Computed values

Mg2CdS2Te (Cmc21)
functional: DFT (PBEsol)
volume: 26.1 Å³/atom

anatase-type ZrO2 (No. 141)
functional: hybrid DFT (HSE06)
formation energy: -3.64 eV/atom
measured: ZrO2 (phase not stated): formation enthalpy -1101.3 kJ/mol (298 K)